DFT results

compound  symmetry  system  theory  remark  result
CoSi2  Fm-3m  free-standing 0.62 nm diameter [110] nanowire, 9 atoms per repeat, as Co3Si6  r2SCAN  this method missed its lab check on elements' work functions; magnetic here, unlike the bulk, perhaps spuriously  work function Φ 4.62 eV
initially bare Ir(111), after adsorbing 5.2 I per nm²  -  0.76 nm² cell  rev-vdW-DF2//r²SCAN+rVV10  r2SCAN+rVV10 missed its lab check on level shifts  work function Φ 4.12 eV; work function change relative to the unmodified surface -1.65 eV
initially clean Ru(0001) after adsorption of 15.9 Cl atoms per nm²  -  0.76 nm^2 surface supercell  RPBE//r²SCAN+rVV10  a rebuilt layer, which a real surface needn't reach; r2SCAN+rVV10 missed its lab check on level shifts  work function Φ 6.43 eV; work function change relative to the unmodified surface 1.64 eV
CH adsorbed on Al-terminated θ-CuAl2(001)  -  cell cross-section 1.46 nm^2  rev-vdW-DF2  -  Φ(θ = 0.7 nm⁻²) 4.07 eV; average Bader charge per adsorbate at a coverage of 0.7 nm⁻² -2.06 e
RhSi  Pnma  free-standing [001] NW (diameter 0.62 nm), wire stoichiometry Rh7Si7, 14 atoms in the 1D unit cell  RPBE on rescaled r²SCAN geometries  this method missed its lab check on elements' work functions  work function Φ 4.31 eV
coherent epitaxial Fe film on Ta(110)  -  θ = 2 ML  r²SCAN+rVV10  -  Φ 3.97 eV; minimum interatomic distance between the first monolayer and substrate Ta 2.61 angstrom; Bader charge q per atom, first atomic layer -0.25 e; absolute Hirshfeld spin moment per atom of the top layer 3.16 μB; top-layer d-band centroid relative to the Fermi energy -1.22 eV
coherent epitaxial V film on Pd(111)  -  θ = 2 ML  r²SCAN+rVV10  the slab's magnetism may be an artefact  Φ 3.98 eV; minimum interatomic distance between the first monolayer and substrate Pd 2.61 angstrom; Bader charge q per atom, first atomic layer 0.48 e; absolute Hirshfeld spin moment per atom of the top layer 1.60 μB; top-layer d-band centroid relative to the Fermi energy 0.67 eV
atomic Al adlayer on Co(0001)  -  cell cross-section 0.85 nm^2  rev-vdW-DF2  -  Φ(θ = 1.2 nm⁻²) 4.75 eV; average Bader charge per adsorbate at a coverage of 1.2 nm⁻² 0.88 e; Φ(θ = 9.4 nm⁻²) 4.64 eV; Φ(θ = 11.8 nm⁻²) 4.56 eV; Φ(θ = 14.1 nm⁻²) 4.57 eV; Φ(θ = 15.3 nm⁻²) 4.43 eV
initially clean Ag(111) after adsorption of 1.2 I atoms per nm²  -  0.86 nm^2 surface supercell  r²SCAN+rVV10  this method missed its lab check on level shifts  work function Φ 4.69 eV; work function change relative to the unmodified surface 0.19 eV
Pt  Fm-3m  free-standing [110] NW (diameter 1.95 nm), 55 atoms/cell  r²SCAN on rescaled PBEsol geometries  this method missed its lab check on elements' work functions  work function Φ 5.63 eV
Al3Sc  Pm-3m  free-standing [111] NW (diameter 1.31 nm), wire stoichiometry Al42Sc14, 56 atoms in the 1D unit cell  PBEsol on rescaled r²SCAN geometries  this method missed its lab check on elements' work functions  work function Φ 3.83 eV
free-standing graphene with a single C vacancy, at 6% biaxial tension  -  periodic sheet model, 71 atoms per supercell  r²SCAN+rVV10  -  work function 4.76 eV